Simulation summary

(010)-oriented FeCo<sub>2</sub>Pt<sub>3</sub> surface [C2/m], 7.6 Å thin film by WC (remark: doubtful: it includes the strain energy of another functional's geometry) → surface formation energy 2.71 J m-2